Simulation summary

The etch step (*N)2(*NH)SiF + HCl(g) → (*N)(*NH)SiClF + *NH (HCl breaking the Si-N back bond (to *N)) on (0001)-oriented β-Si₃N₄ covered by OH and NH species at respective areal densities of 6.0 and 6.0 per nm² (1.50 nm² surface cell) was studied in rev-vdW-DF2//r2SCAN+rVV10 (remark: r2SCAN+rVV10 missed its lab check on barriers; the surface is metastable, as it has a lower form), where its E(TS) − E(adsorbed reactants) equals 1.55 eV, its energy of the transition state with respect to the infinitely separated reactants equals 1.27 eV, its reverse barrier from an intermediate equals 0.14 eV and its overall energy barrier (largest rise from any state to a later one) equals 1.55 eV. Within rev-vdW-DF2//r2SCAN+rVV10, the reaction Si-H* + hexyne → Si-(hexyne·H)* (hexyne = 3-hexyne) on Si(100) (2×1) reconstructed surface with every dimer atom capped by one H (1.18 nm² supercell) (remark: r2SCAN+rVV10 missed its lab check on barriers; a higher saddle may lie on the way; an unconfirmed saddle) is found to have an ETS − EIS, with the adsorbed state as initial state (IS) of 1.12 eV and an energy of the transition state with respect to the separated reactants of 0.75 eV. The etch step (*O)2SiF2 + HF(g) + HF(g) → (*O)SiF3 + *OH + HF(g) (HF breaking the Si-O back bond, with a second HF as the proton's relay; once the site has reacted with 1 HF) on hydroxylated (101) surface of α-cristobalite SiO₂ with 4.9 single silanol groups nm⁻² (1.63 nm² surface cell) was studied in ωB97M-V//r2SCAN+rVV10 with a CCSD(T) cluster correction (remark: r2SCAN+rVV10 missed its lab check on barriers; a higher saddle may lie on the way), where its forward activation barrier starting from the adsorbed reactant equals 1.65 eV, its ETS − E_separated reactants equals 0.45 eV and its activation energy of the reverse reaction, measured from the adsorbed products equals 1.22 eV. Within HSE06-D3(BJ)//r2SCAN+rVV10, the etch step (*Si)GeH3 + *Si-H → *Si + *Si + GeH4(g) (GeH4 leaving, with a neighbour's H; once the site has reacted with 2 H2) on Si0.5Ge0.5(100)-(2×1), with one H on each dimer atom (at the Ge that starts bonded to H at 1.53, H at 1.53, H at 1.54 and Si at 2.39 Å, whose 2.39 Å bond breaks, 1.22 nm² cell) (remark: r2SCAN+rVV10 missed its lab check on barriers; one random arrangement of the alloy) is found to have a ΔE‡ of 2.12 eV. Within optB88-vdW//r2SCAN+rVV10, the reaction BuSH → SBu* + H* (by S-H scission; BuSH = butanethiol) on bare CoSi₂(111) slab with a Si-Co-Si top trilayer (1.10 nm² supercell) (remark: r2SCAN+rVV10 missed its lab check on barriers) is found to have an ETS − EIS, with the adsorbed state as initial state (IS) of 0.47 eV and an energy of the transition state with respect to the separated reactants of -0.64 eV.